First-principles data

Q: What does r2SCAN-L give for Mg3CdHfO6 [R3m] (remark: doubtful: it includes the strain energy of another functional's geometry)?
A: The ΔEf is -2.41 eV atom⁻¹.

Q: What does HSE06 give for Mg5Se4Te [I4/m]?
A: The ΔEf is -1.29 eV atom⁻¹.

Q: What does PBEsol give for calcium zirconium oxide (CaZrO3) [Amm2]?
A: The lowest photon energy hν with α ≥ 10 μm⁻¹ is 4.657 eV, the spectral reflectance at 589 nm is 13.57 %, the refractive index n (λ = 589 nm) is 2.166, the extinction coefficient k at 589 nm is 0.000, the refractive index n (λ = 193 nm) is 2.287 and the extinction coefficient k at 193 nm is 1.623.
In the lab, CaZrO3 (orthorhombic perovskite, Pnma) shows a refractive index of 2.05 (at 589 nm, least principal value).

Q: What does PBEsol give for Ir3Ni5 [Cmmm]?
A: The mean density of states in a window of roughly ±0.2 eV centred on EF is 1.421 states/eV per atom.